DFT results

AlI3, ultrathin sheet; DFT (PBE); average distance from each atom to its closest neighbor 2.782 Å; vertical distance between the top and bottom atoms 3.206 Å; a-axis lattice constant 7.072 Å; mean distance d_avg of the 6 nearest atoms from the Al site 2.782 Å
Ti5Ga4 [P63/mcm], under uniaxial strain of +3% in the [0001] direction, other dimensions fixed; DFT (r2SCAN); average distance from each atom to its closest neighbor 2.659 Å; min. Ga–1NN distance 2.610 Å; maximum first-shell Ga–neighbour separation r_max 2.884 Å
Hf4SnSe10, sheet; DFT (PBEsol); average distance from each atom to its closest neighbor 2.643 Å; vertical distance between the top and bottom atoms 3.515 Å; a-axis lattice constant 3.726 Å; b-axis lattice constant 32.40 Å; mean distance d_avg of the 6 nearest atoms from the Sn site 2.713 Å
HfTa2O6 [P-3m1], at the lattice parameters of HfZr2O6; DFT (PBE); average distance from each atom to its closest neighbor 2.194 Å; mean distance d_avg of the 8 nearest atoms from the Ta site 2.197 Å
Pt3Cd4 [C2/m], at the lattice parameters of Ni3Cd4; DFT (PBE); average distance from each atom to its closest neighbor 2.597 Å; average distance from the Pt site to its first coordination shell 2.703 Å
ReFe2Si [Fm-3m], at the lattice parameters of MnFe2Si; DFT (PBEsol); average distance from each atom to its closest neighbor 2.391 Å; mean distance d_avg of the 8 nearest atoms from the Re site 2.391 Å
In2PAs [P-4m2], under biaxial strain of +1% in the (001) plane, other dimensions fixed; DFT (PBEsol); average distance from each atom to its closest neighbor 2.589 Å; min. In–1NN distance 2.575 Å; maximum first-shell In–neighbour separation r_max 2.632 Å
MgS2 [R-3m], [0001]–[1-100] shear strain: +3%; DFT (PBEsol); average distance from each atom to its closest neighbor 2.249 Å; min. Mg–1NN distance 2.570 Å; maximum first-shell Mg–neighbour separation r_max 2.597 Å
Zn2CdGa2GeO8 [Cm], under uniaxial strain of -1.5% in the [010] direction, other dimensions fixed; DFT (PBE); average distance from each atom to its closest neighbor 1.962 Å; min. Ga–1NN distance 1.853 Å; maximum first-shell Ga–neighbour separation r_max 2.080 Å
In2AuSb3 [Imm2], on the lattice of In2GaSb3; DFT (r2SCAN); average distance from each atom to its closest neighbor 2.721 Å; mean distance d_avg of the 4 nearest atoms from the Au site 2.664 Å
Fe3Co4 [R-3m], under uniaxial strain of +2.4% in the [11-20] direction, other dimensions fixed; DFT (LDA); average distance from each atom to its closest neighbor 2.374 Å; min. Fe–1NN distance 2.365 Å; maximum first-shell Fe–neighbour separation r_max 2.440 Å
NaBaZrNbO6 [F-43m], at the lattice parameters of NaSrZrNbO6; DFT (LDA); average distance from each atom to its closest neighbor 2.145 Å; mean distance d_avg of the 12 nearest atoms from the Ba site 2.838 Å